DFT results

Task: estimate the DFT (r2SCAN) result for RhBa₂Ge [P4/nmm].
Answer: density ρ 4.91 g/cm³, crystal binding energy relative to isolated atoms 3.92 eV/atom and electronic density of states at the Fermi level N(E_F) 0.44 per eV per atom

Task: estimate the DFT (r2SCAN) result for Li2Te [Fd-3m].
Answer: density ρ 3.07 g/cm³, decomposition energy (negative if stable) 306 meV per atom and crystal binding energy relative to isolated atoms 2.70 eV/atom
In experiments on Li2Te (Fm-3m), the cohesive energy is 2.97 eV per atom (heats of formation). In experiments on Li2Te (fluorite, Fm-3m), the density is 3.39 g/cm³ (X-ray).